Q: What does DD-PBE0 on HSE06 geometries give for La substituting for Hf paired with Ta substituting for Hf in monoclinic HfO₂ (#14) (charge +1, spin 1/2, about C1 symmetry, nucleus: O with 2 Hf at 2.04 to 2.09 Å, 1 O at 2.09 Å and 1 La at 2.35 Å, with the most spin)?
A: The isotropic ¹⁷O hyperfine constant A_iso is -54.4 MHz, the anisotropic ¹⁷O hyperfine coupling constant b (A∥ = a + 2b) is -78.1 MHz, the nuclear quadrupole coupling constant of ¹⁷O is -7.71 MHz and the Voronoi spin population of the atom is 0.469 electrons.

Task: estimate the PBEsol on HSE06 geometries result for Mg on Ga's site next to Si on Ga's site in beta-Ga2O3 (C2/m) (charge +1, spin 1/2, on the Ga site with 4 O at a mean 1.84 Å and the Ga site with 6 O at a mean 2.00 Å, about C1 symmetry, nucleus: O with 3 Ga at 1.85 to 1.94 Å, 2.72 Å from the atom with the most spin).
Answer: isotropic ¹⁷O hyperfine constant A_iso -5.59 MHz, anisotropic ¹⁷O hyperfine coupling constant b (A∥ = a + 2b) -12.0 MHz, nuclear quadrupole coupling constant of ¹⁷O 5.90 MHz and Voronoi spin population of the atom 0.075 electrons

Task: estimate the HSE06 result for Ag substituting for Zr in monoclinic ZrO₂ (#14) (charge 0, spin 1/2, about C1 symmetry, nucleus: O with 3 Zr at 2.08 to 2.18 Å, 2.7 Å from the atom with the most spin) (remark: a lower, rearranged state exists).
Answer: isotropic ¹⁷O hyperfine constant A_iso -4.12 MHz, anisotropic ¹⁷O hyperfine coupling constant b (A∥ = a + 2b) -4.25 MHz, nuclear quadrupole coupling constant of ¹⁷O 1.02 MHz, asymmetry parameter of the electric-field-gradient (EFG) tensor 0.65, Voronoi spin population of the atom 0.022 electrons and N_s↑ − N_s↓ in the atom's PAW sphere 0.001 electrons

Task: estimate the DD-PBE0 on HSE06 geometries result for F substituting for O paired with F substituting for O in theta-Al₂O₃ (charge -1, spin 1/2, on the O site with 3 Al at a mean 1.83 Å and the O site with 3 Al at a mean 1.79 Å, about C1 symmetry, nucleus: O with 4 Al at 1.79 to 2.04 Å, 3.08 Å from the atom with the most spin).
Answer: isotropic ¹⁷O hyperfine constant A_iso -55.7 MHz, anisotropic ¹⁷O hyperfine coupling constant b (A∥ = a + 2b) -5.48 MHz, nuclear quadrupole coupling constant of ¹⁷O -1.29 MHz and Voronoi spin population of the atom 0.048 electrons